Task: estimate the DFT-PBEsol result for WIr4Al3 (P4/mmm, no. 123) (in the WCu4Al3 lattice).
Answer: ab-plane electron-phonon resistivity at room temperature 5.754 μΩ·cm, 300 K lattice-scattering resistivity along c 5.934 μΩ·cm, electron-phonon coupling constant λ 0.247 and 300 K electron mean free path 29.48 nm

Task: estimate the MACE-MPA-0+D3(BJ) (machine-learned potential) result for KNaTa2O6 (Fm-3m, no. 225) (remark: without LO-TO splitting).
Answer: highest-frequency Γ mode without LO–TO splitting 938 cm-1

Q: What does DFT-r2SCAN give for Zr2AuP (Amm2, no. 38)?
A: The ΔHf is -0.94 eV per atom.

Q: What does BLYP+D3 give for KBa2PO (P4/mmm)?
A: The average volume per atom is 29.4 Å³ per atom.